Within DFT (PBEsol), tribarium tungstate (Ba3WO6) [Fm-3m, no. 225] (external pressure of 10 GPa) is found to have an average electron effective mass of 0.62 m_0. Within mBJ, AgKC2 [P42/mmc, no. 131] is found to have an average electron effective mass of 0.48 m_0. AgPO3 [R-3] (on the lattice of AgVO3) was studied in revTPSS (remark: doubtful: the gap is so narrow that the bands may be inverted), where its average electron effective mass equals 0.22 m_0. Within DFT (PBEsol), ordered Mg0.25Zn0.75Se [P3m1, no. 156] is found to have an average electron effective mass of 0.11 m_0. SO3 [P21/c] (+1% uniaxial strain along [001]) was studied in rev-vdW-DF2, where its average electron effective mass equals 0.82 m_0. C5H5NO3S [P21/c, no. 14] was studied in DFT-LDA, where its average electron effective mass equals 2.17 m_0. carbon dioxide (CO2) [Pa-3, no. 205] (external pressure of 0.5 GPa) was studied in DFT-LDA, where its average electron effective mass equals 1.67 m_0. AuAgCs6S2 [P-6m2, no. 187] was studied in DFT (PBEsol), where its average electron effective mass equals 0.55 m_0. Within DFT (PBEsol), beta-tellurium trioxide ([0001] axis strained uniaxially by -2.4%) is found to have an average electron effective mass of 0.52 m_0. Within GLLB-SC, wurtzite aluminum nitride (+1.12% shear, axes [11-20] and [1-100]) is found to have an average electron effective mass of 0.32 m_0. huanzalaite (magnesium tungstate) was studied in r2SCAN meta-GGA, where its average electron effective mass equals 2.33 m_0. Within HSE06+D3, AgNCO [P21/m, no. 11] is found to have an average electron effective mass of 1.66 m_0.